{"formula": "Lu1 O4 W1", "sg": "P2/c, #13", "case": "(001)-oriented surface, terminated by a half layer of O, with a half layer of O and O beneath, from the bulk band edges", "xc": "DFT-HSE06", "ionization energy [eV]": 5.14}